Simulation summary

Q: What does PBE give for Cl substituting for O (site 2 of 4) in YBa2Cu3O7 in Pmmm (7.14% Cl)?
A: The average distance from the impurity site to the 2 nearest atoms is 2.321 Å and the relative change in volume per atom is 15.66 %.